DFT results

With r2SCAN, we obtain for SrCa2Ag2Ge2 (R-3m) an absorptive part of the interband relative permittivity at 0.5 eV of 1.2, an absorptive part of the interband relative permittivity at 0.75 eV of 1.0, an absorptive part of the interband relative permittivity at 1 eV of 5.4, an absorptive part of the interband relative permittivity at 1.25 eV of 10, an absorptive part of the interband relative permittivity at 1.5 eV of 7.9 and an absorptive part of the interband relative permittivity at 2 eV of 16.